DFT results

Task: estimate the r2SCAN result for the CoZrSi (1 0 1) surface (Pnma) (top layer Zr2Si, then Co).
Answer: local moment on the cobalt atoms nearest the surface 0.20 Bohr magnetons

Q: What does r²SCAN+U give for the NiSeO4 (1 1 2) surface (Cmcm) (top layer O, then O)?
A: The local moment on the nickel atoms nearest the surface is 1.68 Bohr magnetons.